WRh3(10-10) surface in P6_3/mmc, no. 194, t_film = 14.1 Å
functional: r2SCAN+SOC
calculated band gap: 0.00 eV